First-principles data

r2SCAN meta-GGA run on Hg4CdO5 [C2] finished: electronic dielectric permittivity εel (r2SCAN meta-GGA) = 5.53